Compound	Symmetry	Case	Theory	Result
cubic AlCo7	Fm-3m	-	PBEsol	unit-cell parameter a 6.973 Å; calculated density 8.610 g/cm^3; average nearest-neighbor distance 2.465 Å; smallest first-neighbour distance of aluminum 2.465 Å; d_max from Al to its first coordination shell 2.465 Å
LaBiO4	C2/c	+0.5% uniaxial strain along [010]	HSE06	unit-cell parameter a 7.424 Å; b-axis length 11.64 Å; c lattice constant 5.304 Å; calculated density 7.730 g/cm^3; average nearest-neighbor distance 2.099 Å; smallest first-neighbour distance of bismuth 2.018 Å
tetragonal RuCr8	I4/mmm	-	r2SCAN	unit-cell parameter a 8.549 Å; c lattice constant 2.845 Å; calculated density 8.258 g/cm^3; average nearest-neighbor distance 2.411 Å
W3Ti2Si2C7	R3m	+1% uniaxial strain along [0001]	r2SCAN	unit-cell parameter a 3.188 Å; c lattice constant 58.58 Å; calculated density 7.609 g/cm^3; average nearest-neighbor distance 1.971 Å; smallest first-neighbour distance of titanium 1.981 Å; d_max from Ti to its first coordination shell 2.167 Å